Simulation summary

mBEEF gives L12 Pt₃Sn in #221 a density of electronic states g(E) within roughly 0.4 eV on either side of the Fermi level of 0.338 states/eV per atom.

PBEsol predicts that a neutral Ag interstitial in Mg5RhAg in P4/mmm (28-atom cell) has a density of electronic states g(E) within roughly 0.4 eV on either side of the Fermi level of 0.404 states/eV per atom.

MS-PBEl predicts that a (100) slab of TiSiC₂ in #115 (7.9 Å film) has an ionization energy of 4.24 eV.

PET-OMat-S (machine-learned potential) gives Ba₄Sr₂O₅N in #15 (far pair) an energy of the pair relative to the two isolated defects of -0.041 eV.

r2SCAN predicts that a neutral Nb-on-Rh antisite in NbRhSi in Pnma (24-atom cell, from the pure elements) has a defect formation energy of 2.18 eV.

r2SCAN gives neutral V_Se (3-fold site) in Pd₅Se₈ in #119 (26-atom cell) a density of electronic states g(E) within roughly 0.4 eV on either side of the Fermi level of 0.422 states/eV per atom.

PBEsol predicts that MgSc2Sn2 in P4/mbm has a formation energy per atom of -0.57 eV/atom.

HSE06 predicts that Ga_Ta in B-Ta₂O₅ (8.33% Ga) has a unit-cell parameter a of 12.79 angstrom, a lattice parameter b of 4.885 angstrom, a lattice constant c of 5.544 angstrom, an average of the 6 shortest interatomic distances from the doping site of 1.990 angstrom and a relative variation of the volume per atom of 0.266 %.

r2SCAN+D3(BJ) gives Ta_V in 1T-VS₂ in #164 (1 in 9) an energy of substitution of -0.79 eV.

HSE06 predicts that a (010) slab of MgCdZnTe₃ in #8 (4.5 Å film) has a nearest-neighbor distance averaged over all atoms of 2.642 angstrom, a film thickness t from the outermost nuclear positions of 2.714 angstrom and a shortest nearest-neighbor distance of 2.574 angstrom.

PBEsol+DMFT gives Ta₄CoP in #124 a max. long-lived d moment (PM state) of 0.086 Bohr magnetons and a largest unscreened (instantaneous) d-shell local moment of 1.448 Bohr magnetons.

LDA predicts that the (10-10) surface of Zr2N in P-3m1 (8.5 Å film) has a calculated energy band gap of 0.00 eV.